Computed values

At the hybrid DFT (HSE06) level, Zr in place of Mo at the interface of MoSi2(001) on Si(110) (1.59×10¹⁴ per cm²) (remark: an idealized interface; the same calculation in r2SCAN failed its lab check) shows a Schottky barrier height change for electrons relative to the clean interface of -0.03 eV. According to r2SCAN with HSE06 band edges, FeNb on amorphous HfO2 (remark: a learned potential made the glass; doubtful) has a φBp of 4.147 eV.